Computed values

compound; symmetry; system; theory; result
PrCdMg₂; Fm3̄m; -; SCAN; "density of states within about 0.4 eV of the Fermi level 1.327 states/eV per atom; spin polarisation near the Fermi level 75.59 %; largest spin moment on one atom 2.210 μB; energy of mixing from Mg3Pr and Cd3Pr in the Fm-3m structure -25.60 meV/atom"
MnZn; Pm-3m; neutral Zn vacancy, 32-atom cell; DFT-PBEsol; "density of states within about 0.4 eV of the Fermi level 0.622 states/eV per atom; spin polarisation near the Fermi level -45.77 %; net spin moment of the cell 45.82 μB; largest spin moment on one atom 2.884 μB"